First-principles data

Formula  Case  Method  Remark  Result
monoclinic HfO2, space group P21/c, doped with barium (6.25% of cation sites) and containing 3.12% compensating oxygen vacancies  clamped to the polar phase's (111) plane at -2% biaxial strain, in its own lowest orientation, one quasi-random Hf30Ba2O62 cell  r2SCAN+rVV10  the monoclinic phase is strongly distorted  effective coordination number (ECN) of Ba 6.5; d_mean(Ba), bond length 2.590 Å; effective coordination number (ECN) of Hf 6.3; d_mean(Hf), bond length 2.105 Å; effective coordination number (ECN) of O 3.1; d_mean(O), bond length 2.110 Å
polar orthorhombic (Pca21) Hf0.5Zr0.5O2 with Ba on 3.12% of the cation sites and compensating vacancies on 1.56% of the O sites  clamped to the polar phase's (111) plane at 0% biaxial strain, in its own lowest orientation, one quasi-random Zr16Hf15BaO63 cell  r2SCAN+rVV10  -  effective coordination number (ECN) of Ba 7.0; d_mean(Ba), bond length 2.596 Å; effective coordination number (ECN) of Hf 6.7; d_mean(Hf), bond length 2.129 Å; effective coordination number (ECN) of Zr 6.6; d_mean(Zr), bond length 2.143 Å